An interstitial hydrogen atom in silicon was studied in HSE06 hybrid DFT, where its minimum H–Si interatomic distance in charge state +1 equals 1.58 Å and its minimum H–Si interatomic distance in charge state -1 equals 1.71 Å.

Within r2SCAN meta-GGA, a hydrogen dopant on a germanium site in GeSi₃ (P4̄m2, #115) (alloy with an ordered atomic arrangement) is found to have a minimum H–Si interatomic distance in charge state 0 of 1.49 Å, a displacement of H from the lattice site in charge state 0 of 1.06 Å, a minimum H–Si interatomic distance in charge state -1 of 1.47 Å and a displacement of H from the lattice site in charge state -1 of 1.10 Å.